First-principles data

r²SCAN gives MoP in P-6m2 (WC-type structure, in tension along [10-10], other stresses relaxed) a Mo-P bond length (most elongated bond of this type) under a tensile strain of 12.5% of 2.561 angstrom, a Mo-P bond length (most elongated bond of this type) under a tensile strain of 15% of 2.587 angstrom, a Mo-P bond length (most elongated bond of this type) under a tensile strain of 17.5% of 2.610 angstrom, a Mo-P bond length (most elongated bond of this type) under a tensile strain of 18.4% of 2.618 angstrom, a Mo-P bond length (most elongated bond of this type) under a tensile strain of 20% of 2.633 angstrom and a Mo-P bond length (most elongated bond of this type) under a tensile strain of 22.5% of 2.643 angstrom.
rev-vdW-DF2 gives Ta(CH3C(CH2)CH3)F4 adsorbed on a (110)-oriented, aluminum-terminated Al3Ta substrate a total net Bader charge summed over the adsorbate atoms of -1.94 e, a ΔΦ_ads at an area of 1.4 nm² per adsorbate of 0.35 eV and a highest harmonic vibrational frequency of the adsorbate of 3038 1/cm.
rev-vdW-DF2 gives the reaction CH2NH* → CH2N* + H* on Si-terminated tetragonal WSi2(112) a TS N···H distance (bond cleavage) of 1.54 angstrom, a magnitude of the TS imaginary frequency with the slab atoms held fixed of 1319 1/cm, a transition-state net Bader charge of the adsorbate of -1.79 e and a zero-point energy contribution to the forward activation barrier of -0.17 eV.
PBEsol ΔSCF on r2SCAN+rVV10 geometries gives a surface Cu atom (bonded to O, and to Cl of the adsorbate; 0.7 Å below the adsorbate-free surface's top heavy atom; one of 3 alike) beside the adsorbed product of the step HfCl4 → HfCl3* + Cl* on clean Cu2O(111) (adsorbed at an areal density of 0.81/nm²) (remark: its lab check passed, but had no case like this; another termination may be more stable; the surface is metastable, as it has a lower form; the product may have lower forms; less sure, as electrons probably drifted into a level that the hole pulls down; less sure for a transition metal in a compound) a XPS chemical shift of Cu 2p3/2 from the substrate component of -0.06 eV.
RPBE on rescaled r2SCAN geometries gives the C_i–C_i defect pair in elemental ruthenium (Ru) in P63/mmc (96-site supercell, C–C distance 2.75 Å, 2 shared host neighbors, each C coordinated by 6 Ru) (remark: not checked against measurements; may not be converged with the cell's size) an Eb (positive if bound) of -0.304 eV.
r2SCAN+rVV10 predicts that the etch step (*Ge)SiH3 → *GeH + SiH2(g) (SiH2 leaving; once the site has reacted with 2 H2) on Si0.5Ge0.5(100)-(2×1), with one H on each dimer atom (at the Si that starts bonded to H at 1.48, H at 1.48, H at 1.49 and Ge at 2.39 Å, whose 1.48 Å bond breaks, whose 2.39 Å bond breaks, 1.22 nm² cell) (remark: this method missed its lab check on desorption; may include the relief of strain in an etched pit; one random arrangement of the alloy) has a reaction energy ΔE with the products at infinite separation of 2.97 eV.
transition-state theory on ωB97M-V//PBE0-D3(BJ) gives the gas-phase reaction Ga(OtBu)3 + H2S → Ga(OtBu)2(SH) + tBuOH (remark: not checked against measurements; the reactants first form a complex; the barrier from the reactants' complex may be much higher) a log10(k_obs/s⁻¹) under pseudo-first-order conditions, 100 Pa co-reactant, 200 °C of 4.0, a log10(k_obs/s⁻¹) under pseudo-first-order conditions, 100 Pa co-reactant, 300 °C of 3.7 and a log10(k_obs/s⁻¹) under pseudo-first-order conditions, 100 Pa co-reactant, 400 °C of 3.5.
r²SCAN gives H at the Σ7 (321)[-111] symmetric tilt grain boundary in bcc Mo (most stable site, one solute atom per 0.93 nm²) a d_min(H-Mo) at the H solute of 1.93 angstrom, a q_Bader of the H solute of -0.50 e and a volume of the Voronoi polyhedron around the H solute of 11.2 Å^3.